DFT results

formula & case & method & remark & result \\
\hline
a-Al₂O₃ with a surface OH coverage of 7.2 per nm² & WOCl4 adsorbed, 1.11 nm² cell & transition-state theory on HSE06-D3(BJ)//r²SCAN+rVV10 & not checked against measurements; includes a surface proton's move; one patch of a glass that a learned potential made; the slab has a lower form & Arrhenius activation energy of molecular desorption (250 °C) 1.81 eV; log10 of the rate constant of molecular desorption in s⁻¹ (150 °C) -3.5; log10 of the rate constant of molecular desorption in s⁻¹ (250 °C) 0.6; log10 of the rate constant of molecular desorption in s⁻¹ (350 °C) 3.4; log10 of the rate constant of molecular desorption in s⁻¹ (450 °C) 5.4 \\
amorphous Si3N4 with 4.3 NH2 and 4.3 NH per nm² & hexafluoroacetylacetone (enol) adsorbed, 1.16 nm² cell & transition-state theory on ωB97M-V//r²SCAN+rVV10 & not checked against measurements; one patch of a glass that a learned potential made; the slab has a lower form & Arrhenius activation energy of molecular desorption (250 °C) 0.76 eV; log10 of the rate constant of molecular desorption in s⁻¹ (150 °C) 9.0; log10 of the rate constant of molecular desorption in s⁻¹ (250 °C) 10.7; log10 of the rate constant of molecular desorption in s⁻¹ (350 °C) 11.9; log10 of the rate constant of molecular desorption in s⁻¹ (450 °C) 12.7 \\
bare Cu(111) slab & HfCl4 adsorbed on a full inhibitor layer of 1,3-dimethylimidazol-2-ylidene (bound by IMe → C5H7N2* + ½ H2; 3.4 per nm²), 1.48 nm² cell & transition-state theory on r²SCAN+rVV10 & not checked against measurements; the adsorbed precursor has a lower state, perhaps behind a barrier; with estimated vibrations & Arrhenius activation energy of molecular desorption (250 °C) 0.69 eV; log10 of the prefactor of molecular desorption in s⁻¹ (250 °C) 16.8; log10 of the rate constant of molecular desorption in s⁻¹ (150 °C) 8.6; log10 of the rate constant of molecular desorption in s⁻¹ (250 °C) 10.2; log10 of the rate constant of molecular desorption in s⁻¹ (350 °C) 11.2 \\
a-HfO₂ with a surface OH coverage of 6.7 per nm² & tetrakis(tert-butoxo)hafnium adsorbed on a full inhibitor layer of (dimethylamino)trimethylsilane (bound by SiMe3(NMe2) + H* → SiC3H9* + C2H7N; 2.5 per nm²), less one molecule per cell,, 1.19 nm² cell & transition-state theory on ωB97M-V//r²SCAN+rVV10 & not checked against measurements; crowded by its periodic images; one patch of a glass that a learned potential made; with estimated vibrations & Arrhenius activation energy of molecular desorption (250 °C) 1.31 eV; log10 of the rate constant of molecular desorption in s⁻¹ (150 °C) 5.2; log10 of the rate constant of molecular desorption in s⁻¹ (250 °C) 8.2; log10 of the rate constant of molecular desorption in s⁻¹ (350 °C) 10.2 \\
methylated amorphous SiO₂ with 2.8 Si-CH₃/nm² and 1.4 OH/nm² (model of SiOCH) & H2O adsorbed on a full inhibitor layer of bis(dimethylamino)dimethylsilane (bound by SiMe2(NMe2)2 + H* → SiC4H12N* + C2H7N; 0.7 per nm²), 1.45 nm² cell & transition-state theory on rev-vdW-DF2//r²SCAN+rVV10 & r2SCAN+rVV10 missed its lab check on layers' densities and losses; one patch of a glass that a learned potential made; the slab may have a lower form & Arrhenius activation energy of molecular desorption (250 °C) 0.16 eV; log10 of the rate constant of molecular desorption in s⁻¹ (150 °C) 12.5; log10 of the rate constant of molecular desorption in s⁻¹ (250 °C) 12.9 \\
bare Ru(0001) slab & RuO4 adsorbed, 1.01 nm² cell & transition-state theory on r²SCAN+rVV10 & a lower, reacted state exists & Arrhenius activation energy of molecular desorption (250 °C) 4.70 eV; log10 of the prefactor of molecular desorption in s⁻¹ (250 °C) 16.8; log10 of the rate constant of molecular desorption in s⁻¹ (150 °C) -39.2; log10 of the rate constant of molecular desorption in s⁻¹ (250 °C) -28.5; log10 of the rate constant of molecular desorption in s⁻¹ (350 °C) -21.2; log10 of the rate constant of molecular desorption in s⁻¹ (450 °C) -16.0 \\
bare TiN(100) & (benzene)(1,3-cyclohexadiene)ruthenium adsorbed, 1.16 nm² cell & transition-state theory on r²SCAN+rVV10 & not checked against measurements; the adsorbed molecule has a nearly broken bond & Arrhenius activation energy of molecular desorption (250 °C) 1.14 eV; log10 of the prefactor of molecular desorption in s⁻¹ (250 °C) 18.6; log10 of the rate constant of molecular desorption in s⁻¹ (150 °C) 5.0; log10 of the rate constant of molecular desorption in s⁻¹ (250 °C) 7.6; log10 of the rate constant of molecular desorption in s⁻¹ (350 °C) 9.3; log10 of the rate constant of molecular desorption in s⁻¹ (450 °C) 10.6 \\
amorphous MoO₃, OH coverage 4.1 nm⁻² (native MoOx model) & HfCl4 adsorbed on a full inhibitor layer of 3-hexyne (bound by hexyne + H* → C6H11*; 2.7 per nm²), 1.46 nm² cell & transition-state theory on optB88-vdW//r²SCAN+rVV10 & not checked against measurements; one patch of a glass that a learned potential made; with estimated vibrations & Arrhenius activation energy of molecular desorption (250 °C) 1.04 eV; log10 of the rate constant of molecular desorption in s⁻¹ (150 °C) 5.4; log10 of the rate constant of molecular desorption in s⁻¹ (250 °C) 7.8; log10 of the rate constant of molecular desorption in s⁻¹ (350 °C) 9.4 \\
bare C54-phase TiSi₂(001) & MoCl5 adsorbed on a full inhibitor layer of aniline (bound by aniline → C6H6N* + H*; 4.5 per nm²), 1.57 nm² cell & transition-state theory on optB88-vdW//r²SCAN+rVV10 & not checked against measurements; the adsorbed precursor is ionized, so this holds only at about one per cell; the slab has a lower form; with estimated vibrations & Arrhenius activation energy of molecular desorption (400 °C) 0.83 eV; log10 of the rate constant of molecular desorption in s⁻¹ (250 °C) 8.8; log10 of the rate constant of molecular desorption in s⁻¹ (400 °C) 10.6; log10 of the rate constant of molecular desorption in s⁻¹ (550 °C) 11.8 \\
bare W(110) slab & Mo(CO)6 adsorbed on a full inhibitor layer of butylphosphonic acid (bound by BuPO3H2 → PC4H10O3* + ½ H2; 5.4 per nm²), less one molecule per cell,, 1.48 nm² cell & transition-state theory on r²SCAN+rVV10 & not checked against measurements; the reference layer relaxed to a lower form; with estimated vibrations & Arrhenius activation energy of molecular desorption (250 °C) 0.43 eV; log10 of the prefactor of molecular desorption in s⁻¹ (250 °C) 16.4; log10 of the rate constant of molecular desorption in s⁻¹ (150 °C) 11.3; log10 of the rate constant of molecular desorption in s⁻¹ (250 °C) 12.3; log10 of the rate constant of molecular desorption in s⁻¹ (350 °C) 13.0 \\
bare Si(100) in the p(2×2) buckled-dimer reconstruction & SiCl4 adsorbed, 1.18 nm² cell & transition-state theory on r²SCAN+rVV10 & - & Arrhenius activation energy of molecular desorption (250 °C) 0.30 eV; log10 of the prefactor of molecular desorption in s⁻¹ (250 °C) 15.6; log10 of the rate constant of molecular desorption in s⁻¹ (150 °C) 11.9; log10 of the rate constant of molecular desorption in s⁻¹ (250 °C) 12.6; log10 of the rate constant of molecular desorption in s⁻¹ (350 °C) 13.1 \\
bare NiSi(010), in the setting Pnma, whose b is the shortest axis & MoCl5 adsorbed, 1.13 nm² cell & transition-state theory on r²SCAN+rVV10 & not checked against measurements; the slab has a lower form & Arrhenius activation energy of molecular desorption (250 °C) 4.47 eV; log10 of the prefactor of molecular desorption in s⁻¹ (250 °C) 18.9; log10 of the rate constant of molecular desorption in s⁻¹ (150 °C) -34.3; log10 of the rate constant of molecular desorption in s⁻¹ (250 °C) -24.1; log10 of the rate constant of molecular desorption in s⁻¹ (350 °C) -17.2; log10 of the rate constant of molecular desorption in s⁻¹ (450 °C) -12.3 \\
bare Mo(110) slab & 1-hexyne adsorbed, 1.12 nm² cell & transition-state theory on rev-vdW-DF2//r²SCAN+rVV10 & this method missed its lab check on desorption & Arrhenius activation energy of molecular desorption (250 °C) 4.25 eV; log10 of the rate constant of molecular desorption in s⁻¹ (150 °C) -31.4; log10 of the rate constant of molecular desorption in s⁻¹ (250 °C) -21.7; log10 of the rate constant of molecular desorption in s⁻¹ (350 °C) -15.2; log10 of the rate constant of molecular desorption in s⁻¹ (450 °C) -10.5 \\
native copper oxide modeled as Cu₂O(100) with 5.6 bridging OH nm⁻² & bis(acetylacetonato)dicarbonylruthenium adsorbed, 1.43 nm² cell & transition-state theory on HSE06-D3(BJ)//r²SCAN+rVV10 & not checked against measurements & Arrhenius activation energy of molecular desorption (250 °C) 1.10 eV; log10 of the rate constant of molecular desorption in s⁻¹ (150 °C) 6.1; log10 of the rate constant of molecular desorption in s⁻¹ (250 °C) 8.6; log10 of the rate constant of molecular desorption in s⁻¹ (350 °C) 10.3; log10 of the rate constant of molecular desorption in s⁻¹ (450 °C) 11.5 \\
bare Co(0001) slab & MoCl5 adsorbed on a full inhibitor layer of 3-hexyne (bound by hexyne → C6H9* + ½ H2; 3.4 per nm²), 1.47 nm² cell & transition-state theory on rev-vdW-DF2//r²SCAN+rVV10 & not checked against measurements; each molecule is taken to wait as the bound ion; the adsorbed precursor is ionized, so this holds only at about one per cell; with estimated vibrations & Arrhenius activation energy of molecular desorption (400 °C) 1.22 eV; log10 of the rate constant of molecular desorption in s⁻¹ (250 °C) 5.1; log10 of the rate constant of molecular desorption in s⁻¹ (400 °C) 7.7; log10 of the rate constant of molecular desorption in s⁻¹ (550 °C) 9.4 \\
bare Pt(111) slab & HfCl4 adsorbed on a full inhibitor layer of acetylacetone (enol) (bound by Hacac → C5H7O2* + ½ H2; 2.4 per nm²), 1.67 nm² cell & transition-state theory on rev-vdW-DF2//r²SCAN+rVV10 & not checked against measurements; with estimated vibrations & Arrhenius activation energy of molecular desorption (250 °C) 0.75 eV; log10 of the rate constant of molecular desorption in s⁻¹ (150 °C) 8.2; log10 of the rate constant of molecular desorption in s⁻¹ (250 °C) 9.9; log10 of the rate constant of molecular desorption in s⁻¹ (350 °C) 11.1 \\